* ClF3 adsorbed on Si-CH3-terminated a-SiO2 (4.1 Si-CH3 nm⁻²), not dissociated, surface concentration 0.69E14 cm-2: ωB97M-V//r²SCAN+rVV10 (remark: not checked against measurements; one small patch, and a learned potential made the glass; at best metastable, as a reacted form is lower in r2SCAN+rVV10) Ead (negative values indicate attraction to the surface) -0.47 eV